ordered Ge<sub>0.5</sub>Si<sub>0.5</sub> [P-6m2, #187], temperature: 600 K; r2SCAN; lattice thermal conductivity 38 W/(m K); isotopically pure lattice thermal conductivity 41 W/(m K); lattice thermal conductivity in 100 nm grains 14 W/(m K); lattice thermal diffusivity 20 mm²/s; isochoric heat capacity 1.87 MJ/(m³ K); heat capacity weighted anharmonic linewidth percent of frequency 0.89
MgMnGe<sub>2</sub>O<sub>6</sub> [C2/c, #15], temperature: 600 K; r2SCAN+U; lattice thermal conductivity 3.8 W/(m K); isotopically pure lattice thermal conductivity 3.8 W/(m K); lattice thermal conductivity in 100 nm grains 3.0 W/(m K); lattice thermal diffusivity 1.1 mm²/s; isochoric heat capacity 3.32 MJ/(m³ K); heat capacity weighted anharmonic linewidth percent of frequency 3.4